- rhombohedral Ga3InSb4 (R3m, rhombohedral): HSE06 energy of formation -0.2 eV/atom
- monoclinic VSrO2 (C2/m, monoclinic): vdW-DF-C09 energy of formation -2.5 eV/atom
- trigonal Hg4Zn2Se5Te (P3m1, trigonal): SG4 energy of formation -0.3 eV/atom
- triclinic Sc2Hg2Cu2TeS5 (P1, triclinic): r²SCAN energy of formation -0.9 eV/atom
- Mg4SiGeO8 (P3m1): r2SCAN-L energy of formation -2.7 eV/atom
- trigonal Zn3Hg2MgSe6 (P3m1, trigonal): MACE-MPA-0+D3(BJ) (machine-learned potential) energy of formation -0.6 eV/atom
- monoclinic In4Se3S3 (Cm, monoclinic): rVV10 energy of formation -0.6 eV/atom
- trigonal SnMgSe2 (P-3m1, trigonal): HSE06 energy of formation -0.8 eV/atom